crystal & symmetry & theory & polycrystalline shear modulus in the Voigt-Reuss-Hill approximation [GPa] & Hill Young's modulus E$_{H}$ [GPa] & second-order elastic constant C$_{11}$ [GPa] & second-order elastic constant C$_{12}$ [GPa] & second-order elastic constant C$_{13}$ [GPa] & second-order elastic constant C$_{33}$ [GPa] \\
\hline
rhombohedral AlGa$_{2}$BAs$_{4}$ & R3m & SevenNet-0 (machine-learned potential) & 28.90 & 75.66 & 104.2 & 46.37 & 40.72 & 132.4 \\